crystal & symmetry & theory & K$_0$ [GPa] \\
\hline
LiTbNiSn & F-43m & PET-OMat-S (machine-learned potential) & 82 \\
Cd2HgZnTe4 & Pm & Stillinger-Weber (force field) & 45 \\